LAK on r2SCAN geometries gives an O atom (bonded to 2 In and 2 Ga; 3.68 Å from the defect) at interstitial H (charge +1; as a hydroxyl; nearest metals Ga at 2.4 Å, Ga at 2.5 Å, In at 2.5 Å, In at 2.6 Å and Ga at 3.1 Å) in amorphous oxide of In and Ga in the atomic ratio 1:1 (remark: such values missed their lab check; a learned potential made the glass; the sign means little, as η is near 1) a C_Q (e²qQ/h) of ¹⁷O of 2.35 MHz.
hybrid DFT (HSE06) predicts that a vacancy of In in zinc-blende InP (F-43m) (charge -2, spin 1/2, about C3v symmetry, nucleus: P with 3 In at 2.56 Å, with the most spin) (remark: the isotropic part lacks core polarization) has a ³¹P principal hyperfine coupling constant (smallest in magnitude) of 81.4 MHz, a ³¹P A-tensor principal component of second-largest magnitude of 81.4 MHz and a strongest principal phosphorus-31 hyperfine coupling of 794 MHz.
HSE06 on r2SCAN geometries gives a Ga atom (bonded to 4 O at 1.85 to 1.87 Å) in amorphous oxide of Ga and Zn in the atomic ratio 2:1 (pristine structure from quench run 2) (remark: such values missed their lab check; a learned potential made the glass) a ⁷¹Ga QCC (C_Q) of 13.2 MHz.
LAK on r2SCAN geometries predicts that an In atom (bonded to 6 O; 2.58 Å from the defect) at interstitial H (charge +1; as a hydroxyl; nearest metals Zn at 2.2 Å, Zn at 2.6 Å, In at 2.6 Å, In at 2.7 Å and In at 2.8 Å) in non-crystalline In–Ga–Zn oxide with [In]:[Ga]:[Zn] = 4:2:3 (remark: such values missed their lab check, which had only other elements; a learned potential made the glass) has a quadrupole coupling constant C_Q of ¹¹⁵In of 193 MHz.
rev-vdW-DF2 predicts that HI* on NiSi(010) (Ni/Si termination, cell with b < a < c) (remark: this method missed its lab check) has a surface binding energy of the adsorbate, Eb (negative if bound) of -0.43 eV.
a collision-limit estimate on PBE0-D3(BJ) predicts that the gas-phase reaction GaMe3(NH2Me) → GaMe3 + MeNH2 (remark: not checked against measurements) has an upper limit of log10 k∞ (k∞ in s⁻¹) at 200 °C of 9.6, an upper limit of log10 k∞ (k∞ in s⁻¹) at 300 °C of 11.0 and an upper limit of log10 k∞ (k∞ in s⁻¹) at 400 °C of 12.0.
ωB97X-D3(BJ) gives gaseous AsO2H⁻ (doublet, anion of: hydridodioxoarsenic) an E_ZPE of 0.335 eV.
optB88-vdW//rev-vdW-DF2 predicts that the reaction CoO(Cp)* → Co(Cp)* + O* on Co(0001) (remark: this method puts whole depositions too far uphill) has a ΔE_rxn (species adsorbed separately) of 0.01 eV.
r2SCAN+rVV10 predicts that the reaction O(surface) + Br2(g) → 2 Br(surface) + 1/2 O2(g) on a-TiO2(101) (a = anatase), initially bare, with 2.6 O per nm² each replaced by 2 Br (surface area of 1.16 nm² per cell) (remark: not checked against measurements) has a cumulative average reaction energy up to this coverage, starting from zero of 0.31 eV.
ωB97M-V//ωB97X-D3(BJ) gives the gas-phase electron-impact dissociative ionization CH2FCH2F + e⁻ → F⁺ + CH2FCH2 + 2e⁻ (parent molecule: 1,2-difluoroethane) a thermochemical onset at 0 K of 22.22 eV.
PBE0-D3(BJ)//ωB97X-D3(BJ) predicts that F⁻ formation from gaseous IrF3 by electron-induced ion-pair dissociation, leaving IrF2⁺ (remark: not checked against measurements) has a thermochemical onset at 0 K of 10.31 eV.
ωB97M-V/SMD//B3LYP-D4 gives Si-O bond breaking (Sn silicate cluster: Si(OH)3-OSn(OH)3, attacking species: H2O, solvent: water) (extra explicit H2O: 3, medium: pure water, mechanism: associative) (remark: this method missed its lab check; the metal has fewer neighbors than in many solids, so may react far more easily than its film; the metal may hold too few waters; forms with a further bridge, which can be much lower, were left out) a maximum Gibbs energy rise from the reactants or any minimum to a later transition state at 25 °C of 64.9 kJ mol⁻¹ and a log₁₀(k_TST/s⁻¹) per bond (pure H₂O, 25 °C) of 1.4.
B3LYP-D4/C-PCM predicts that the intermediate in the aqueous cleavage of the Si-N bond of Si(NH2)3-NH2 (a cluster model of silicon nitride) by water (helped by NH4⁺) (3 further explicit waters, etchant at 1 mol/L, associative path; at this point: adduct) has a r(Si–N_leaving) of 2.077 Å, a silicon–oxygen distance in the new bond of 1.758 Å and a ∠(new ligand–central atom–leaving group) of 176 deg.
r2SCAN+rVV10 gives Mg+Hf co-substituted rocksalt Al0.67Sc0.33N (cation-site fractions: 8.33% Mg, 8.33% Hf) (no applied stress, one SQS realization with cell contents Al24Sc16Hf4Mg4N48) a V/N_cation of 19.66 Å³.
DFT (r2SCAN) predicts that an In atom (bonded to 6 O; 3.58 Å from the defect) at an O vacancy holding one H (charge -1; as H on metal; the missing O was bonded to 1 In, 1 Ga and 1 Zn; nearest metals Zn at 1.6 Å, In at 2.0 Å, Ga at 2.5 Å, Zn at 3.1 Å and Zn at 3.5 Å) in a-InGaZnO4 obtained at a quenching rate of 270 K ps⁻¹ (remark: not checked against measurements; a learned potential made the glass; it may ionize in a larger cell; metals trap two of the electrons, and in HSE06 such forms are almost never as stable as charge +1; includes a lasting rearrangement of the glass; without the cell's charged background, about 0.2 eV higher per unit of positive charge; with the core hole its sign may differ) has an In 1s binding energy shift in the initial-state approximation, relative to the In mean in the pristine film of 0.35 eV and a change in the atom's initial-state In 1s binding energy on introducing the defect of 0.32 eV.
r2SCAN ΔSCF on r2SCAN+rVV10 geometries predicts that a surface Mg atom (bonded to 5 O, and to N of the adsorbate; 0.2 Å above the adsorbate-free surface's top heavy atom; one of 3 alike) beside intact adsorbed Hf(NMe2)4 on bare MgO(100) (coverage 0.71 per nm²) (remark: its lab check passed, but had no case like this; its calibration, in a metal, may not carry over) has a Mg 2p3/2 BE (vs. E_vac of the adsorbate-free surface, one-point calibration to experiment) of 53.51 eV.